DFT results

formula	system	method	remark	result
bare (010)-oriented β-Ga2O3 surface	surface Ga atom (bonded to 3 O, and to N of the adsorbate; 0.2 Å below the adsorbate-free surface's top heavy atom; one of 3 alike) beside intact adsorbed Hf(NMe2)4, areal coverage of 0.73 per square nanometer	r²SCAN ΔSCF on r²SCAN+rVV10 geometries	its lab check passed, but had no case like this; the surface is metastable, as it has a lower form; partly dissociated, with a bond stretched by over 18%; a bond of the surface opens	Ga 2p3/2 CLS relative to the substrate component -0.14 eV; initial-state component of the Ga 2p3/2 binding energy shift with respect to the substrate line 0.10 eV; Ga 2p3/2 XPS shift due to final-state effects, measured from the substrate's own peak -0.24 eV
pristine GaN (10-10) facet	surface Ga atom (bonded to 3 N, and to Cl of the adsorbate; level with the adsorbate-free surface's top heavy atom) beside reacted HCl (split into Cl (on Ga) and H (on N)), areal coverage of 1.01 per square nanometer	PBEsol ΔSCF on r²SCAN+rVV10 geometries	its lab check passed, but had no case like this; other products may be lower	Ga 2p3/2 CLS relative to the substrate component 0.54 eV